Calculated properties

| Crystal | System | Functional | Remark | Electric quadrupole interaction constant C_Q(⁶⁷Zn) [MHz] |
|---|---|---|---|---|
| low-density amorphous InGaZnO4 (5.24 g/cm³) | Zn atom (bonded to 4 O; 3.80 Å from the defect) at interstitial H (charge -1; as H on metal; nearest metals Zn at 1.8 Å, In at 1.9 Å, In at 2.8 Å, Ga at 2.8 Å and In at 3.1 Å) | LAK on r²SCAN geometries | such values missed their lab check; a learned potential made the glass; usually not the lowest form at this charge | 26.6 |